ωB97M-V//r2SCAN+rVV10 run on SiMe3(OEt) adsorbed on Si(100)-(2×1), with one H on each dimer atom, molecularly adsorbed at 0.85 per nm² (remark: not checked against measurements) finished: adsorption energy E_ads (negative = exothermic) = -0.50 eV
transition-state theory on HSE06-D3(BJ)//r2SCAN+rVV10 run on amorphous Al2O3 with 7.2 OH per nm², reaction [C4H10N]* + MoO2Cl2 → Cl* + [C4H10N]MoO2Cl at a full inhibitor layer of butylamine (bound by BuNH2 + OH* → C4H10N* + H2O; 3.6 per nm²), 1.11 nm² cell, gas at 10 Pa (remark: not checked against measurements; from a constrained structure, not a true saddle; one patch of a glass that a learned potential made; the separated products may be too high; the slab has a lower form; with estimated vibrations) finished: base-10 logarithm of the per-site net rate in s⁻¹ at 250 °C, assuming no competing reactions = -5.0, base-10 logarithm of the per-site net rate in s⁻¹ at 400 °C, assuming no competing reactions = -4.1, base-10 logarithm of the per-site net rate in s⁻¹ at 550 °C, assuming no competing reactions = -3.4
r2SCAN+rVV10 on rescaled r2SCAN geometries run on tantalum monocarbide (Fm-3m, cubic), neutral carbon vacancy, Δμ_C = 0 relative to the pure element (remark: not checked against measurements) finished: E_form = 0.61 eV
optB88-vdW//rev-vdW-DF2 run on PF2* → PF* + F* on Al/Ni-terminated NiAl(110) (remark: not checked against measurements) finished: reaction energy E_rxn, non-interacting separate adsorbates = -0.88 eV
transition-state theory on optB88-vdW//r2SCAN+rVV10 run on clean (100) surface of TiN, reaction Ru(EtCp)(dmpd) → Ru(EtCp)* + dmpd* (Ru(EtCp)(dmpd) = (2,4-dimethylpentadienyl)(ethylcyclopentadienyl)ruthenium) at a full inhibitor layer of trimethoxy(propyl)silane (bound by Si(nPr)(OMe)3 → SiC5H13O2* + CH3O*; 1.7 per nm²), 1.78 nm² surface unit cell, gas-phase pressure of 10 Pa (remark: not checked against measurements; a structure isn't fully relaxed; from a constrained structure, not a true saddle; its electronic state is in doubt; with estimated vibrations) finished: log10(k/s⁻¹) from the adsorbed state at 250 °C = -35.1
B2GP-PLYP-D3(BJ)//ωB97X-D3(BJ) run on electron-induced dipolar dissociation of gaseous OsI4 into I⁻ and OsI3⁺ (remark: not checked against measurements) finished: thermochemical threshold at 0 K = 7.38 eV
HSE06 ΔSCF on r2SCAN+rVV10 geometries run on am-SiO2 with a surface OH concentration of 4.1 per nm², C atom (in C12H33HfN4; bonded to 2 H, N and C; C-N 1.48 Å, C-C 1.52 Å) of reacted Hf(NEtMe)4 (turned into C12H33HfN4 (with H from the slab, on O)), adsorbate coverage of 0.69 per nm² (remark: its lab check passed, but had no case like this; one small patch, and a learned potential made the glass; the surface is metastable, as it has a lower form; other products may be lower) finished: C 1s binding energy (referenced to the vacuum level of the adsorbate-free surface, calibrated to one measured line) = 290.91 eV
r2SCAN+rVV10 on r2SCAN geometries run on monolayer of MoS2, then modified (added O: 5.7 per nm²), recoil ejection of MoO6S from the surface, whole MoO6S group kicked along the outward surface normal, 1 Mo–O bond to the surface, group's Mo atom 2.66 Å below the topmost atom, 1.40 nm² cell, 0 K (remark: not checked against measurements) finished: neutral MoO6S removal energy at frozen geometry = 3.45 eV